r2SCAN+rVV10 with the gap of HSE06, with independent particles predicts that Na25Bi3O18 (space group No. 147) has an optical constant k of the film at 248 nm of 0.52 and a film refractive index at 248 nm of 1.89.
r2SCAN+D4, with independent particles predicts that sudovikovite (PtSe2) has an optical constant k of the film at 248 nm of 1.18 and a film refractive index at 248 nm of 1.99.
r2SCAN, with independent particles gives MgRh2Sn (space group No. 225) an optical constant k of the film at 248 nm of 1.95 and a film refractive index at 248 nm of 2.01.
r2SCAN, with independent particles gives Fe2Rh5Si (space group Pbam) an optical constant k of the film at 248 nm of 2.37 and a film refractive index at 248 nm of 1.42.